formula & space group & method & elastic constant C44 [GPa] & Poisson's ratio (Hill average) & longitudinal speed of sound in a polycrystal [km/s] & transverse speed of sound in a polycrystal [km/s] & elastic Debye temperature [K] \\
\hline
CsNa2P & R3m & SevenNet-0 (machine-learned potential) & 5.48 & 0.221 & 3.283 & 1.966 & 195.7 \\
hexagonal ScV2B6 & P6/mmm & SevenNet-l3i5 (machine-learned potential) & 150.2 & 0.245 & 10.04 & 5.839 & 947.4 \\
tetragonal ScMnC2 & P4/nmm & PET-OMat-S (machine-learned potential) & 64.50 & 0.301 & 8.037 & 4.287 & 653.3 \\
rhombohedral Cd2Zn5S7 & R3m & Stillinger-Weber (force field) & 27.05 & 0.322 & 5.366 & 2.748 & 331.5 \\